First-principles data

* NbGe (P213, #198), (001) surface, 7.6 Å thick: hybrid DFT (HSE06) work function 4.1 eV